Simulation summary

Compound & Space group & Functional & Remark & Calculated band gap E$_{g}$ [eV] \\
\hline
InGaSe$_{3}$ & R$\bar{3}$ & PBEsol & - & 0.00 \\
In$_{3}$Ag$_{5}$S$_{4}$ & Cm & HSE06 & doubtful: the step to a band edge, which was taken from another method's bands, may not hold here & 0.24 \\
SnSi2 & Imm2 & r2SCAN & - & 0.45 \\
MgGa2GeN4 & I-4 & PBE0@PBE & - & 3.91 \\